{"formula": "TiNbVIr", "sg": "F-43m", "case": "(110) surface, 13.1 Å film", "xc": "r²SCAN+SOC", "γ_surf [J/m^2]": 2.55}
{"formula": "Rb2AgCoCl6", "sg": "Fm-3m, cubic", "case": "substitutional O impurity at the Cl site (O_{Cl}), substitution level 1/24", "xc": "MS1", "remark": "doubtful: it includes the strain energy of another functional's geometry", "ΔE_sub [eV]": 2.14}
{"formula": "CsHg2GaTe4(001) surface", "sg": "I222, orthorhombic", "case": "thickness t = 18.9 Å", "xc": "DFT (PBEsol)", "EA [eV]": 4.02}
{"formula": "Co2AgS4", "sg": "I41/amd, tetragonal", "case": "substitutional B impurity at the S site (B_{S}), substitution level 1/16", "xc": "PET-OMAD-S (machine-learned potential)", "ΔE_sub [eV]": 2.53}